First-principles data

DFT-r2SCAN gives Er3Ru2Ge3 in Cmcm, orthorhombic an electrons per atom (filled shells, Ge 4p) of 2.9 and a band centre from the Fermi level (filled shells, Ge 4p) of -3.03 eV.
r2SCAN+U predicts that weberite Na2CuInF7 has an electrons per atom (filled shells, Cu 3d) of 9.1, a band centre from the valence band top (filled shells, Cu 3d) of -2.88 eV, an electrons per atom (filled shells, In 5s) of 0.4, a band centre from the valence band top (filled shells, In 5s) of -5.37 eV, an electrons per atom (filled shells, In 5p) of 0.5 and a band centre from the valence band top (filled shells, In 5p) of -3.77 eV.
DFT-r2SCAN predicts that La4In in I4/m, tetragonal has an electrons per atom (filled shells, La 5d) of 2.3, a band centre from the Fermi level (filled shells, La 5d) of -1.04 eV, an electrons per atom (filled shells, La 4f) of 0.1, a band centre from the Fermi level (filled shells, La 4f) of -0.70 eV, an electrons per atom (filled shells, In 5s) of 1.2 and a band centre from the Fermi level (filled shells, In 5s) of -5.29 eV.
DFT-r2SCAN predicts that Fe2CoGe in P4/mmm, tetragonal has an electrons per atom (filled shells, Fe 3d) of 6.7, a band centre from the Fermi level (filled shells, Fe 3d) of -3.22 eV, an electrons per atom (filled shells, Co 3d) of 7.8, a band centre from the Fermi level (filled shells, Co 3d) of -2.89 eV, an electrons per atom (filled shells, Ge 4s) of 1.5 and a band centre from the Fermi level (filled shells, Ge 4s) of -10.03 eV.
DFT-r2SCAN gives Y2Rh2Ir3B4 in Fmmm, orthorhombic an electrons per atom (filled shells, B 2p) of 2.5 and a band centre from the Fermi level (filled shells, B 2p) of -4.89 eV.
r2SCAN+rVV10 predicts that C18H9BF10N2 in P-1, triclinic has an electrons per atom (filled shells, C 2p) of 2.5, a band centre from the valence band top (filled shells, C 2p) of -5.69 eV, an electrons per atom (filled shells, H 1s) of 0.6, a band centre from the valence band top (filled shells, H 1s) of -5.79 eV, an electrons per atom (filled shells, B 2p) of 2.1 and a band centre from the valence band top (filled shells, B 2p) of -3.60 eV.
r2SCAN+rVV10 gives Y7IrBr12 in R-3, rhombohedral an electrons per atom (filled shells, Y 4d) of 1.8, a band centre from the valence band top (filled shells, Y 4d) of -3.27 eV, an electrons per atom (filled shells, Ir 5d) of 7.7, a band centre from the valence band top (filled shells, Ir 5d) of -3.02 eV, an electrons per atom (filled shells, Br 4p) of 5.4 and a band centre from the valence band top (filled shells, Br 4p) of -5.40 eV.
r2SCAN+rVV10 predicts that LaBi3S6 in P21/m has an electrons per atom (filled shells, S 3p) of 4.7 and a band centre from the valence band top (filled shells, S 3p) of -2.21 eV.
DFT-r2SCAN gives CoPtSi4 in R-3m, rhombohedral an electrons per atom (filled shells, Co 3d) of 8.1, a band centre from the Fermi level (filled shells, Co 3d) of -2.63 eV, an electrons per atom (filled shells, Pt 5d) of 8.9, a band centre from the Fermi level (filled shells, Pt 5d) of -5.35 eV, an electrons per atom (filled shells, Si 3p) of 2.7 and a band centre from the Fermi level (filled shells, Si 3p) of -4.89 eV.
DFT-r2SCAN gives CaAu2 in P6/mmm, hexagonal an electrons per atom (filled shells, Au 5d) of 9.8 and a band centre from the Fermi level (filled shells, Au 5d) of -4.48 eV.
DFT-r2SCAN gives BaMg3Zn2 in P6/mmm, hexagonal an electrons per atom (filled shells, Ba 5p) of 6.0, a band centre from the Fermi level (filled shells, Ba 5p) of -13.78 eV, an electrons per atom (filled shells, Zn 3d) of 10 and a band centre from the Fermi level (filled shells, Zn 3d) of -7.39 eV.
DFT-r2SCAN predicts that CuAlAsO in P4/nmm, tetragonal has an electrons per atom (filled shells, Cu 3d) of 9.7, a band centre from the Fermi level (filled shells, Cu 3d) of -3.31 eV, an electrons per atom (filled shells, Al 3p) of 0.9, a band centre from the Fermi level (filled shells, Al 3p) of -6.17 eV, an electrons per atom (filled shells, As 4s) of 1.7 and a band centre from the Fermi level (filled shells, As 4s) of -10.89 eV.